IGZO (ZnInGaO4) (space group R3m, #160), Ce_Ga center by DD-RSH-CAM => shortest Ce–O separation, defect charge +1 2.11 Å, displacement of Ce from the lattice site in charge state +1 0.04 Å, shortest Ce–O separation, defect charge 0 2.20 Å, displacement of Ce from the lattice site in charge state 0 0.06 Å
CH3-functionalized a-SiO2 with 4.1 Si-CH3 sites per nm², Cl atom (in Cl3Zr; bonded to Zr; one of 3 alike) of reacted ZrCl4 (split into Cl3Zr (on O) and Cl (on Si)), adsorbate coverage of 0.69 per nm² by HSE06 ΔSCF on r2SCAN+rVV10 geometries (remark: not checked against measurements; one small patch, and a learned potential made the glass; other products may be lower) => Cl 2p3/2 core-level shift (CLS) from the line of Cl bound to Zr in gas-phase ZrCl4 -1.46 eV